Calculated properties

DFT-r2SCAN gives the (100) surface of Hg2MgSTe2 [Imm2] (8.9 Å film) (remark: doubtful: it includes the strain energy of another functional's geometry) a surface energy of 0.2 J/m2.

DFT-PBEsol gives the (0001) face of HfZr₂S₆ [P-3m1] (8.7 Å thick) a surface energy of 0.8 J/m2.

PBE+D3 predicts that the (0 1 0) face of InGaPAs [Cm] (8.2 Å thick) (remark: doubtful: it includes the strain energy of another functional's geometry) has a surface energy of 0.6 J/m2.

WC predicts that the (1 1 1) face of fluorite-type Al₂Cu (9.9 Å thick) (remark: doubtful: it includes the strain energy of another functional's geometry) has a surface energy of 1.4 J/m2.

Experiment gives Co (phase not stated) a mean surface energy of 1.95 J/m² (at melting point). DFT-r2SCAN gives the (0001) face of dhcp Co (13.9 Å thick) (remark: doubtful: it includes the strain energy of another functional's geometry) a surface energy of 2.3 J/m2.

MACE-MPA-0 (machine-learned potential) gives the (1 1 0) face of Fe₂CoAu [Pmmm] (4.3 Å thick) a surface energy of 1.4 J/m2.

PET-OMAD-S (machine-learned potential) predicts that the (1 1 0) face of NaIn [Pm-3m] (8.0 Å thick) has a surface energy of 0.4 J/m2.

DFT-PBEsol gives the (0 1 0) face of Au₂O₃ [Fdd2] (9.6 Å thick) a surface energy of 1.3 J/m2.

PET-OMat-S+D3(BJ) (machine-learned potential) gives the (1 1 0) face of chalcopyrite MgSiN₂ [I-42d] (8.2 Å thick) a surface energy of 2.5 J/m2.

PET-OMat-S+D3(BJ) (machine-learned potential) gives the (1 1 0) face of Sc₄InN₅ [I4/mmm] (4.6 Å thick) a surface energy of 1.5 J/m2.

DFT-PBEsol gives the (11-20) face of LiMg₇ [P-6m2] (6.3 Å thick) a surface energy of 0.8 J/m2.

DFT (LDA) gives the (11-20) face of Ag₃Ge [P-6m2] (4.3 Å thick) a surface energy of 1.1 J/m2.

DFT-PBE predicts that the (10-10) face of wurtzite AlN [P6₃mc] (10.7 Å thick) (remark: doubtful: it includes the strain energy of another functional's geometry) has a surface energy of 2.2 J/m2.

DFT (LDA) gives the (0 1 0) face of β-Mn₂V₂O₇ [C2/m] (8.5 Å thick) a surface energy of 0.9 J/m2.

PET-MAD-S 1.6 (machine-learned potential) gives the (1 0 0) face of Mg₃F₂Br₄ [I4/mmm] (3.9 Å thick) a surface energy of 0.3 J/m2.

RPBE predicts that the (1 1 1) face of L12 TiZn₃ (8.9 Å thick) (remark: doubtful: it includes the strain energy of another functional's geometry) has a surface energy of 1.6 J/m2.

MACE-MPA-0 (machine-learned potential) gives the (0 0 1) face of Ru₃Co [C2/m] (4.6 Å thick) a surface energy of 2.4 J/m2.

optB86b-vdW gives the (001) surface of rutile SnO2 [P42/mnm] (4.9 Å film) (remark: doubtful: it includes the strain energy of another functional's geometry) a surface energy of 2.3 J/m2.

MEAM (force field) gives the (1 1 1) face of fcc Ir (4.5 Å thick) a surface energy of 2.8 J/m2.

DFT (LDA) gives the (100) surface of BAl2As2Sb [Imm2] (5.8 Å film) (remark: doubtful: it includes the strain energy of another functional's geometry) a surface energy of 1.0 J/m2.

DFT (LDA) predicts that the (1 0 0) face of AgBiOTe [P4/nmm] (8.1 Å thick) (remark: doubtful: it includes the strain energy of another functional's geometry) has a surface energy of 0.5 J/m2.

As measured, SiO2 (phase not stated) has a mean surface energy of 0.287 J/m². PBE+D3(BJ) predicts that the (001) surface of alpha-cristobalite SiO2 [P41212] (5.3 Å film) (remark: doubtful: it includes the strain energy of another functional's geometry) has a surface energy of 2.1 J/m2.

MEAM (force field) gives the (1 0 0) face of CoCu [C2/m] (16.2 Å thick) a surface energy of 1.4 J/m2.

DFT-PBEsol gives the (1 1 0) face of AuIn [P4/mmm] (15.6 Å thick) a surface energy of 0.5 J/m2.

DFT-PBE gives the (1 0 0) face of TaNbP₂ [Imm2] (10.0 Å thick) a surface energy of 2.4 J/m2.

RPBE gives the (3 1 1) face of fluorite-type LaH₂ [Fm-3m] (10.1 Å thick) (remark: doubtful: it includes the strain energy of another functional's geometry) a surface energy of 1.1 J/m2.

PET-OMat-S (machine-learned potential) predicts that the (11-20) face of MoGeC₂ [P3m1] (6.4 Å thick) has a surface energy of 1.7 J/m2.

DFT-PBE predicts that the (1 0 0) face of Hg₃In [Pmmn] (11.4 Å thick) has a surface energy of 0.2 J/m2.

DFT-PBE gives the (110) surface of Ba2S3 [I41md] (4.3 Å film) a surface energy of 0.3 J/m2.

As measured, TiO2 (rutile, P42/mnm) has a mean surface energy of 2.2 J/m² (surface enthalpy). Buckingham (force field) gives the (1 0 0) face of TiO₂(B) [C2/m] (5.9 Å thick) a surface energy of 1.1 J/m2.

DFT-PBE predicts that the (1 1 0) face of Ta₂CuAl [Pmmm] (7.0 Å thick) has a surface energy of 2.1 J/m2.

PBE+rVV10L predicts that the (100) surface of YScInN3 [Imm2] (5.0 Å film) (remark: doubtful: it includes the strain energy of another functional's geometry) has a surface energy of 2.5 J/m2.